Formula, Case, Functional, Remark, log10 of the reverse rate constant in s⁻¹ at 250 °C
"amorphous MoO3 with 4.1 OH per nm² (a model of molybdenum's native oxide), carrying the product of Ru(dmbd)(CO)3 → Ru(dmbd)(CO)2* + CO", "reaction Ru(dmbd)(CO)2* + H2 → RuH(dmbd)(CO)2* + H* (with that H on an atom that held the fragment), 1.46 nm² cell, gas at 10 Pa", transition-state theory on HSE06-D3(BJ)//r2SCAN+rVV10, "not checked against measurements; from a constrained structure, not a true saddle; its electronic state is in doubt; one patch of a glass that a learned potential made; the precursor's own reaction is doubtful; the reference surface relaxed to a lower form; with estimated vibrations", -0.8